DFT results

AuAgAl (R3m), shear strain of +1.2% between the [0001] and [11-20] directions by PBEsol => theoretical band gap Eg 0.0 eV
BaAl4 (I4/mmm), at 2 GPa by PBEsol => theoretical band gap Eg 0.0 eV